Simulation summary

[r²SCAN] Ga2 In1 Ni3 (P6/mmm): volumetric mass density = 7.96 g/cm³, E_compound − E_competing phases = 23 meV/atom, E_coh = 3.99 eV/atom, electronic density of states at the Fermi level N(EF) = 0.36 per eV per atom
[r²SCAN] P1 Pd5 Sn1 (P4/mmm): theoretical energy gap = 0.00 eV
[RPBE] Ge7 Hf1 Se7 Y13(3-1-24) (R3): energy of adsorption of OH (GGA-RPBE) = -1.34 eV, energy of adsorption of CO (GGA-RPBE) = -1.11 eV, RPBE adsorption energy difference (OH minus CO) = -0.23 eV
[HSE06] O5 S1 Sn1 (C2/c): E_form = -1.42 eV/atom
[LDA] Pd4 Pt5 Sc5 Sn4 Zn1(312) (I-4): γ_surf = 1.41 J/m^2
[r²SCAN] Hf4 N3 Zn2 (P-3m1): incompressibility = 167 GPa
[r²SCAN] Cs1 La1 O6 Th2(11-20) (P-3m1): semilocal IP = 4.22 eV, depth of the conduction band minimum below the vacuum level in semilocal DFT = 1.01 eV
[r²SCAN] Al5 Co2 Fe2 Ni1 (R3m): volumetric mass density = 5.51 g/cm³, E_compound − E_competing phases = 70 meV/atom, E_coh = 4.53 eV/atom, electronic density of states at the Fermi level N(EF) = 0.43 per eV per atom
[r²SCAN] Ga2 Li4 Mg1 O8 Sn1 (P4_3): incompressibility = 132 GPa
[r²SCAN] ditantalum carbide (Ta2C) (Cmce): incompressibility = 269 GPa
[r²SCAN] Mo1 O6 Tl2 (P321): volumetric mass density = 8.38 g/cm³, E_compound − E_competing phases = 60 meV/atom, E_coh = 4.28 eV/atom
[r²SCAN] Li6Zn3Ga2WS12 (P222): E_form = -1.08 eV/atom